Simulation summary

h-BN-like ZnO with 33.3% Mg substitution on the cation sublattice, layers constrained to be planar, zero external stress, random alloy modelled by one Zn32Mg16O48 SQS; r²SCAN+rVV10; mean Bader charge of Zn 1.30 e; mean Bader charge of Mg 1.74 e; mean Bader charge of O -1.45 e